{"formula": "amorphous InGaZnO4 cooled from the melt at 3 K/ps", "case": "Ga atom (bonded to 5 O; 3.85 Å from the defect) at an O vacancy holding one H (charge -1; as H on metal; the missing O was bonded to 3 In; nearest metals In at 1.6 Å, In at 2.1 Å, In at 2.2 Å, Ga at 2.9 Å and Ga at 3.5 Å)", "xc": "DFT (r2SCAN)", "remark": "not checked against measurements; a learned potential made the glass; metals trap two of the electrons, and in HSE06 such forms are almost never as stable as charge +1; without the cell's charged background, about 0.2 eV higher per unit of positive charge; with the core hole its sign may differ", "initial-state Ga 1s core-level binding energy shift relative to the Ga average in the defect-free film [eV]": 0.12, "Ga 1s BE shift (initial state only, same atom, defective minus pristine) [eV]": 0.07}